DFT results

compound & space group & case & method & remark & result & lab value \\
\hline
D022 Ga3Ta & - & - & PBEsol + Boltzmann transport with electron-phonon scattering & the same calculation in r2SCAN missed its lab check on Hall coefficients for a constant mean free path & ordinary low-field Hall coefficient RH for B ∥ a at 295 K (negative for electrons) -15.5 ×10⁻¹⁰ m³/C; normal Hall coefficient at 295 K in a weak magnetic field parallel to c (negative for n-type conduction) 46.9 ×10⁻¹⁰ m³/C; ordinary Hall coefficient R0 in the weak-field limit at 295 K, averaged over directions (negative for electron-like carriers) 5.28 ×10⁻¹⁰ m³/C; 295 K Hall mobility calculated from directional means (phonon scattering only) 19 cm²/Vs & - \\
a-Si3N4 with 4.3 NH2/nm² and 4.3 NH/nm² & - & inhibitor layer of ethanethiol (bound by EtSH + NH2* → C2H5S* + NH3), 1.16 nm² slab cell, inhibitor loading 0.9 molecules/nm² & r2SCAN+rVV10 & one patch of a glass that a learned potential made; the slab has a lower form; this layer may not form & absolute energy of the slab's highest occupied level (vs. vacuum) -4.72 eV; slab CBM position on the absolute (vacuum) energy scale -0.79 eV & - \\
diffusion of the interstitial N along the (211) twin boundary in θ-CuAl2 & - & - & RPBE & not checked against measurements & energy of the defect at the boundary minus that of the same defect in bulk CuAl2 -0.24 eV & - \\
an isolated pair of neutral Mn and Co atoms & - & lowest electronic state found, relative to the separate atoms & scalar-relativistic r2SCAN & not checked against measurements & E_int at R = 0.6 Å 563.6 eV; E_int at R = 0.7 Å 305.0 eV & - \\
alpha-SnO & P4/nmm & B on O's site & DD-RSH-CAM & this charge state isn't settled & nearest-neighbour distance dNN of B (neighbour: O), charge +3 1.26 Å; off-center distance of the B dopant, charge state +3 0.73 Å; nearest-neighbour distance dNN of B (neighbour: O), charge +2 1.30 Å; off-center distance of the B dopant, charge state +2 0.66 Å; nearest-neighbour distance dNN of B (neighbour: Sn), charge -1 2.22 Å; off-center distance of the B dopant, charge state -1 0.08 Å & - \\
amorphous SiO2 with 4.1 OH per nm² & - & band of the O-H stretch of weakly hydrogen-bonded OH bonded to Si (one mode per cell), 1.5 nm² cell & rev-vdW-DF2 & such values missed their lab check in r2SCAN+rVV10; one small patch, and a learned potential made the glass & harmonic vibrational frequency 3609 cm-1 & - \\
3C-SiC & F-43m & - & r2SCAN + Boltzmann transport (3- and 4-phonon and isotope scattering) & only informally compared with measurements & lattice thermal conductivity (LTC) at T = 200 K 955 W/(m·K); lattice thermal conductivity (LTC) at T = 300 K 505 W/(m·K); lattice thermal conductivity (LTC) at T = 400 K 339 W/(m·K); lattice thermal conductivity (LTC) at T = 600 K 205 W/(m·K) & thermal conductivity 4.9 W/(cm K) (β) \\
isolated neutral B–Br atom pair & - & lowest-energy state found, with respect to the isolated atoms & scalar-relativistic CCSD(T) & not checked against measurements & E_int at R = 0.4 Å 757.3 eV; E_int at R = 0.45 Å 546.4 eV; E_int at R = 0.5 Å 402.3 eV; E_int at R = 0.6 Å 232.3 eV; E_int at R = 0.7 Å 143.8 eV; E_int at R = 0.8 Å 91.80 eV & - \\
reaction Ru(C6H6)(chd)* + O* → Ru(cyclo[CCHCHCHCHCH])(chd)* + OH* on Ru(10-15) & - & chd: 1,3-cyclohexadiene & harmonic transition-state theory on rev-vdW-DF2 & this method missed its lab check on barriers & log10 k_fwd (s⁻¹ per site, unit coverages) at 200 °C 1.6; log10 k_fwd (s⁻¹ per site, unit coverages) at 300 °C 3.7; log10 k_fwd (s⁻¹ per site, unit coverages) at 400 °C 5.2; log10 of the reverse rate coefficient in s⁻¹ per surface site at 300 °C, for unit coverages of the reacting species -10.1 & - \\
diamond cubic Si & Fd-3m & Ga on Si's site next to Zn on Si's site, charge -1 & DFT-r2SCAN & such values missed their lab check; one k-point can split like atoms by about 0.3 eV; the frozen core may make Si's shifts 10 to 20% too large & initial-state Si 2p BE shift vs. the perfect crystal (avg. of 2 atoms, 2.9 Å from defect center) -0.81 eV; initial-state ΔEB(Si 2p), defective minus perfect crystal, for a single atom 3.0 Å from the defect centre (lower signed value of 2 site types there) -0.85 eV; mean Si 2p BE shift vs. defect-free bulk in the initial-state approximation (3 atoms 3.0 Å from the defect centre, higher-valued of 2 groups at this distance) -0.44 eV; initial-state Si 2p BE shift vs. the perfect crystal (avg. of 2 atoms, 4.1 Å from defect center) -0.38 eV; initial-state Si 2p BE shift vs. the perfect crystal (avg. of 3 atoms, 4.8 Å from defect center) -0.24 eV; initial-state Si 2p BE shift vs. the perfect crystal (avg. of 3 atoms, 4.9 Å from defect center) -0.12 eV & - \\
zinc-blende AlP & F-43m & interstitial Co & r2SCAN with HSE06 band edges & a lower state may be missing; less sure for a partly filled d or f shell & ε(+1/0) − Ev 1.74 eV; Ec − ε(+1/0) 0.54 eV; ε(0/-1) − Ev 2.04 eV; Ec − ε(0/-1) 0.24 eV & - \\
gas-phase dissociation FeI2(CO)⁺ (rearranged) → FeI2⁺ + CO & - & - & ωB97M-V//ωB97X-D3(BJ) & not checked against measurements; spin-contaminated; a ground state's spin is unsure & dissociation energy (T = 0 K) 1.11 eV & - \\